Computed values

| compound | system | functional | remark | result |
|---|---|---|---|---|
| decomposition of surface-bound Ni(CH₃NC(CH₃)NCH₂) to adsorbed Ni and adsorbed CH₃NC(CH₃)NCH₂ on nickel (111) | - | r2SCAN+rVV10//rev-vdW-DF2 | the same calculation in rev-vdW-DF2 missed its lab check | ETS − EIS, with the adsorbed reactant as initial state 0.32 eV |
| the reaction CH3CH2CH2CH* → CH3CH2CH2C* + H* on Al-terminated θ-CuAl2(001) | - | r2SCAN+rVV10//rev-vdW-DF2 | the same calculation in rev-vdW-DF2 missed its lab check; the surface itself rearranges | ETS − EIS, with the adsorbed reactant as initial state 1.58 eV |
| the reaction SiBr2CH3* → CH3* + SiBr2* on Mo(110) | - | rev-vdW-DF2 | this method missed its lab check; the path may rise further; only an estimate, as no saddle converged; further bonds break past the saddle | ETS − EIS, with the adsorbed reactant as initial state 0.14 eV |
| fragmentation of adsorbed Mo(C₆H₆)₂ into Mo(C₆H₆) and C₆H₆ adspecies on Si-terminated Mo₃Si(110) | - | r2SCAN+rVV10//rev-vdW-DF2 | the same calculation in rev-vdW-DF2 missed its lab check; the path may rise further; only an estimate, as no saddle converged | ETS − EIS, with the adsorbed reactant as initial state 2.35 eV; ETS relative to the gas-phase reactant 1.24 eV |
| surface step SiFI(ads) → SiI(ads) + F(ads) on CsCl-structured RuSi(110) with mixed Ru/Si termination | - | optB88-vdW//rev-vdW-DF2 | the same calculation in rev-vdW-DF2 missed its lab check | ETS − EIS, with the adsorbed reactant as initial state 0.66 eV |
| loss of the CH₂C(CH)CH₂ ligand from Ru(CH₂C(CH)CH₂)* to give Ru* + CH₂C(CH)CH₂* on the Al termination of RuAl(100) | - | optB88-vdW//rev-vdW-DF2 | the same calculation in rev-vdW-DF2 missed its lab check | ETS − EIS, with the adsorbed reactant as initial state 0.74 eV |
| cyclo[C(O)CH₂CHCHCHCHCHCH]* + * → cyclo[C(O)CHCHCHCHCHCHCH]* + H* over Cu(111) | - | rev-vdW-DF2 | this method missed its lab check | ETS − EIS, with the adsorbed reactant as initial state 1.10 eV; ETS relative to the gas-phase reactant -0.07 eV |
| dissociation of adsorbed SiBrCl₃ into SiBrCl₂* and Cl* on Si-terminated C54 TiSi₂(111) | - | rev-vdW-DF2 | this method missed its lab check | ETS − EIS, with the adsorbed reactant as initial state 0.58 eV; ETS relative to the gas-phase reactant 0.16 eV |
| fragmentation of the Si(CH₃)₂(OC(CH₃)(CHC(CH₃)(O))) adsorbate into surface-bound Si(CH₃)(OC(CH₃)(CHC(CH₃)(O))) and CH₃ species on the ruthenium (0001) surface | - | r2SCAN+rVV10//rev-vdW-DF2 | the same calculation in rev-vdW-DF2 missed its lab check | ETS − EIS, with the adsorbed reactant as initial state 0.28 eV |
| CCN_ads → C2_ads + N_ads on silicon-terminated NiSi₂(111) | - | RPBE//rev-vdW-DF2 | the surface itself rearranges; a much lower path may exist | ETS − EIS, with the adsorbed reactant as initial state 2.23 eV |
| MoO(NH₃)Cl₂* → MoO(NH₃)Cl* + Cl* on the Mo/N-terminated β-Mo₂N(001) surface | - | r2SCAN+rVV10//rev-vdW-DF2 | the same calculation in rev-vdW-DF2 missed its lab check | ETS − EIS, with the adsorbed reactant as initial state 0.02 eV |
| the reaction HCHO* → CH2* + O* on Al/Sc-terminated Al3Sc(111) | - | rev-vdW-DF2 | this method missed its lab check | ETS − EIS, with the adsorbed reactant as initial state 0.66 eV; ETS relative to the gas-phase reactant -1.54 eV |
| the reaction C2H4* → CH2CH* + H* on Ir(111) precovered with 3.9 C per nm² | 1.03 nm² cell | RPBE//rev-vdW-DF2 | the search may have missed a lower arrangement of the layer | ETS − EIS, with the adsorbed reactant as initial state 0.56 eV; TS energy shift, covered minus clean surface, gas-referenced 0.48 eV |
| the reaction SiH* → H* + Si* on Rh(211) precovered with 20.6 Si per nm² | 1.07 nm² cell | rev-vdW-DF2 | this method missed its lab check on clean surfaces' barriers; the surface itself rearranges; the layer rearranges into a lower form than its reference; the layer has a lower arrangement that the search missed; the barrier may be too high, as the path starts above the reactants' lowest state; counts from the reactant's rearranged layer; the top may be too high, as its layer is in a higher form than the reactant's; a lower path, on which other bonds change too, may exist | ETS − EIS, with the adsorbed reactant as initial state 1.24 eV |
| loss of one Cl atom from adsorbed SiBr₂Cl to the surface, forming SiBr₂* and Cl*, on Si-terminated MoSi₂(112) in the tetragonal phase | - | optB88-vdW//rev-vdW-DF2 | the same calculation in rev-vdW-DF2 missed its lab check; the saddle has no imaginary mode on a rigid slab | ETS − EIS, with the adsorbed reactant as initial state 0.32 eV |
| the reaction CHC* → C2* + H* on Si-terminated NbSi2(10-12) | - | r2SCAN+rVV10//rev-vdW-DF2 | the same calculation in rev-vdW-DF2 missed its lab check | ETS − EIS, with the adsorbed reactant as initial state 1.78 eV |